Relaxed structures from a DFT study of these cases:
- a 2-atom Rh cluster on bare monoclinic WO3(001)
- a single Rh adatom on bare monoclinic WO3(001)
- a 3-atom Rh cluster on bare monoclinic WO3(001)
- a 4-atom Rh cluster on bare monoclinic WO3(001)
- a 5-atom Rh cluster on bare monoclinic WO3(001)
- a 6-atom Rh cluster on bare monoclinic WO3(001)

They can include metastable forms and reference structures, such as a clean host or a free molecule. Learned potentials proposed many of the starting structures, and made any amorphous part.

A slab (O96Rh6W32, net moment 5.3 μB), relaxed in rev-vdW-DF2 with the first 64 atoms held:
134
Lattice="10.4162 0 0 -0.0416 10.4161 0 0 0 34.3" pbc="T T F"
O 4.424 1.112 2
O 9.318 1.441 2.007
O 9.612 6.32 2
O 4.089 6.649 2.007
W 4.149 1.048 3.661
W 9.276 1.123 3.662
O 8.126 4.812 3.746
O 2.88 4.854 3.699
W 4.048 6.331 3.662
W 9.336 6.256 3.661
O 2.897 10.02 3.746
O 8.067 10.062 3.699
O 2.665 2.281 3.782
O 5.56 5.126 3.781
O 7.852 7.489 3.782
O 0.332 10.335 3.781
O 7.857 2.3 4.171
O 0.109 2.528 4.24
O 5.28 2.56 4.194
O 0.368 5.108 4.168
O 2.628 7.508 4.171
O 5.297 7.736 4.24
O 0.051 7.768 4.194
O 5.555 10.316 4.168
W 1.564 3.659 4.407
W 6.673 3.763 4.408
W 6.751 8.867 4.407
W 1.444 8.971 4.408
O 9.296 0.739 5.964
O 3.805 1.02 5.976
O 4.067 5.947 5.964
O 8.992 6.228 5.976
O 1.916 3.687 6.095
O 6.723 4.072 6.104
O 7.103 8.895 6.095
O 1.494 9.28 6.104
W 4.214 0.994 7.665
W 9.344 1.102 7.664
O 0.459 2.131 7.727
O 5.624 2.179 7.666
O 8.207 2.538 7.728
O 0.05 4.708 7.725
W 9.402 6.202 7.665
W 4.115 6.31 7.664
O 5.646 7.339 7.727
O 0.395 7.387 7.666
O 2.978 7.746 7.728
O 5.237 9.916 7.725
O 3.039 2.491 8.233
O 5.211 4.751 8.222
O 2.626 5.152 8.223
O 8.226 7.699 8.233
O -0.018 9.959 8.222
O 7.813 10.36 8.223
W 1.601 3.622 8.293
W 6.707 3.694 8.293
O 7.883 5.107 8.284
W 6.788 8.83 8.293
W 1.478 8.902 8.293
O 2.654 10.315 8.284
O 4.554 1.029 9.857
O 9.432 1.367 9.868
O 9.741 6.237 9.857
O 4.203 6.575 9.868
O 6.748 3.266 10.003
O 1.206 3.569 10.012
O 1.514 8.491 10.013
O 6.418 8.789 10.022
O 3.053 4.694 11.541
W 4.229 1.004 11.571
W 9.44 0.989 11.568
W 4.214 6.165 11.572
W 9.413 6.199 11.571
O 8.281 9.904 11.615
O 2.706 2.092 11.682
O 8.341 4.648 11.677
O 5.75 5.087 11.66
O 7.898 7.301 11.683
O 3.107 9.877 11.695
O 0.5 10.312 11.691
O 7.926 2.054 12.128
O 5.288 2.509 12.124
O 0.503 5.118 12.127
O 2.714 7.292 12.147
O 0.063 7.708 12.129
O 5.692 10.322 12.116
O 0.1 2.459 12.201
W 1.594 3.596 12.191
W 6.837 3.577 12.204
O 5.32 7.65 12.232
W 1.599 8.792 12.181
W 6.789 8.808 12.189
O 4.176 5.594 13.644
O 3.918 0.942 13.797
O 9.05 6.098 13.761
O 9.432 0.6 13.879
O 1.911 3.569 13.94
O 7.18 8.876 13.937
O 1.581 9.135 13.946
O 6.9 3.821 13.971
W 4.288 6.26 15.265
O 5.832 7.236 15.345
W 9.419 6.142 15.447
O 3.193 7.717 15.38
W 4.236 0.945 15.495
W 9.487 0.873 15.581
O 0.512 7.263 15.568
O 5.355 9.875 15.732
O 5.736 2.032 15.78
O 0.145 4.675 15.756
O 0.534 2.031 15.851
O 8.378 2.374 15.902
O 5.35 4.682 15.959
O 2.757 5.139 15.973
W 1.65 8.743 16.04
O 3.18 2.417 16.092
O 8.409 7.613 16.066
W 6.861 8.741 16.071
W 6.894 3.538 16.183
W 1.652 3.554 16.165
O 8.04 5.051 16.172
O 0.145 9.879 16.231
O 2.818 10.256 16.188
O 7.981 10.246 16.27
Rh 4.136 5.159 17.564
O 1.891 8.156 17.707
O 6.404 8.324 17.745
O 1.531 3.634 17.939
O 6.722 3.466 17.953
Rh 5.418 6.98 18.916
Rh 2.904 6.986 18.984
Rh 5.566 4.468 19.34
Rh 2.73 4.512 19.413
Rh 4.197 5.919 20.839
